| Formula | Theory | Remark | Log10 of the doping limit per cm³ |
|---|---|---|---|
| SnS grown in a hydrogen ambient (10^−4 bar, 700 °C, anion share 1) with Na at a doping level of 10^19.95 cm⁻³ and given a post-growth anneal at 350 °C | HSE (33% exact exchange) defect energies in mass action | hydrogen from H2 or its compound with the anion, whichever gives it the lower chemical potential; in holes, at the solubility limit | 20.23 |
| Ge, doped with 10^20.3 cm⁻³ Ga, grown at 700 °C | r2SCAN | in holes, at the solubility limit | 20.82 |
| ZnTe, doped with 10^19 cm⁻³ P, grown at 800 °C with anion share 0.2 | r2SCAN | in holes, at the solubility limit | 20.24 |